First-principles data

Compound; Space group; Functional; Average volume per atom [Å^3/atom]
tetragonal C10H6Cl6HgN2; P-4b2, no. 117; r2SCAN+rVV10; 15
tetragonal YRu4P3; P4/mmm, no. 123; DFT-r2SCAN; 15
monoclinic RbRu(SO4)2; C2/m, no. 12; DFT-r2SCAN; 14
trigonal LaY2Rh3; P-3m1, no. 164; DFT-r2SCAN; 21
cubic Ti6Pd7Al16; Fm-3m, no. 225; DFT-r2SCAN; 15
Sc3AgAu2; P4/mmm; DFT-r2SCAN; 20
Ta3Se2; Aem2; r2SCAN+rVV10; 20
triclinic Ba3Pt4Bi4; P-1, no. 2; r2SCAN+rVV10; 29
tetragonal CeNi2As2; I4/mmm, no. 139; DFT-r2SCAN; 17
orthorhombic TlPbInF6; Imma, no. 74; DFT-r2SCAN; 18
monoclinic Ag2Ga3Al4; C2/m, no. 12; DFT-r2SCAN; 17
cubic CoSbTe; P213, no. 198; DFT-r2SCAN; 20